{"compound": "Fe5ZrO8", "space_group": "R3m", "method": "r2SCAN meta-GGA", "ΔE_f [eV per atom]": -1.93}
{"compound": "Sr5Ru3", "space_group": "Pmmm", "method": "r2SCAN meta-GGA", "mass per unit volume [g cm⁻³]": 4.47, "atomisation energy per atom [eV per atom]": 3.30, "N(E_F) [per eV per atom]": 0.57}
{"compound": "NiGaAlS4", "space_group": "Imma", "method": "r2SCAN+rVV10", "net spin moment [Bohr magnetons per atom]": 0.00}
{"compound": "YTiN2", "space_group": "P63/mmc", "method": "r2SCAN meta-GGA", "mass per unit volume [g cm⁻³]": 5.77, "energy above the convex hull of competing phases [meV/atom]": 249, "atomisation energy per atom [eV per atom]": 6.30, "N(E_F) [per eV per atom]": 0.28}